Calculated properties

[PBE+D3] α-gallium, substitutional Ge atom (Ge(Ga)), 1/32 substitution (remark: doubtful): mean density of states in a window of roughly ±0.4 eV centred on EF = 0.240 states/eV per atom
[LDA] ZrTe2 (P-3m1), under -0.75% of biaxial strain in the (0001) plane: mean density of states in a window of roughly ±0.4 eV centred on EF = 0.350 states/eV per atom
[r2SCAN] Hg2Cs (Fd-3m), K at the Cs position (K(Cs)), 1/8 substitution (remark: doubtful): mean density of states in a window of roughly ±0.4 eV centred on EF = 0.684 states/eV per atom
[SCAN] CoNi2Si6 (Immm), Fe substituting for Co, 1 in 4: mean density of states in a window of roughly ±0.4 eV centred on EF = 0.157 states/eV per atom
[r2SCAN+rVV10] Al5CoMoTi (P4/mmm), neutral Ti vacancy (V(Ti)), calculated in a cell of 32 atoms: mean density of states in a window of roughly ±0.4 eV centred on EF = 0.590 states/eV per atom
[RPBE] NbTa5C6 (P2/m), P at the C position (P(C)) (site 3 of 4), 16.7% P doping: mean density of states in a window of roughly ±0.4 eV centred on EF = 0.411 states/eV per atom
[vdW-DF-cx] Ru6NbTa (P4/mmm), neutral Nb on the Ta site (Nb(Ta)), calculated in a cell of 32 atoms: mean density of states in a window of roughly ±0.4 eV centred on EF = 1.065 states/eV per atom
[WC] MoTiN (I-4m2), C at the N position (C(N)) (next to 2 Mo and 4 Ti), 25% C doping, +0.8% biaxial strain in the (001) plane: mean density of states in a window of roughly ±0.4 eV centred on EF = 0.696 states/eV per atom
[SCAN] Ti2Na2Sb2O (I4/mmm): mean density of states in a window of roughly ±0.4 eV centred on EF = 0.447 states/eV per atom
[PBE+D3] Al4As2S3 (P-6m2) (remark: doubtful): mean density of states in a window of roughly ±0.4 eV centred on EF = 0.208 states/eV per atom
[PBE] PbSi3C3Sn, 2D sheet (remark: doubtful): mean density of states in a window of roughly ±0.4 eV centred on EF = 0.206 states/eV per atom
[revPBE] HfTiH2 (Pm): mean density of states in a window of roughly ±0.4 eV centred on EF = 0.567 states/eV per atom
[GFN1-xTB (tight binding)] germanium (Ia-3), substitutional Sb atom (Sb(Ge)), 12.5% Sb doping: mean density of states in a window of roughly ±0.4 eV centred on EF = 0.345 states/eV per atom
[PBEsol] C15 TiCo2 (Fd-3m), Zr substituting for Ti, 25% Zr: mean density of states in a window of roughly ±0.4 eV centred on EF = 1.359 states/eV per atom
[r2SCAN] NaAgSc2Te4 (P4/mmm): mean density of states in a window of roughly ±0.4 eV centred on EF = 0.262 states/eV per atom
[PBEsol] WTi3C4 (R-3m), P substituting for C (next to 3 Ti and 3 W), 1 in 16: mean density of states in a window of roughly ±0.4 eV centred on EF = 0.232 states/eV per atom
[MS2] InAl3C3 (P-6m2), Sn substituting for Al (4-fold site), 16.7% Sn: mean density of states in a window of roughly ±0.4 eV centred on EF = 0.179 states/eV per atom
[revTPSS] AlBaSi (P-6m2), Ca at the Ba position (Ca(Ba)), 1/8 substitution: mean density of states in a window of roughly ±0.4 eV centred on EF = 0.497 states/eV per atom
[r2SCAN] yuanjiangite (SnAu): mean density of states in a window of roughly ±0.4 eV centred on EF = 0.293 states/eV per atom
[r2SCAN] Al2Mo3Ta3C4 (P3m1): mean density of states in a window of roughly ±0.4 eV centred on EF = 0.474 states/eV per atom
[r2SCAN] L21 AlRu2Nb: mean density of states in a window of roughly ±0.4 eV centred on EF = 0.068 states/eV per atom
[PBE+D3(BJ)] Si2CGe (R3m): mean density of states in a window of roughly ±0.4 eV centred on EF = 0.155 states/eV per atom
[PBEsol] Ti3HfN4 (R-3m), neutral native N interstitial (N(i)), calculated in a cell of 32 atoms: mean density of states in a window of roughly ±0.4 eV centred on EF = 0.357 states/eV per atom
[r2SCAN] Mn3Fe2Pt3Ni4 (Pm) (remark: not the ground state): mean density of states in a window of roughly ±0.4 eV centred on EF = 0.762 states/eV per atom, near-EF spin polarization = -39.15 %, largest on-site spin moment = 3.677 μB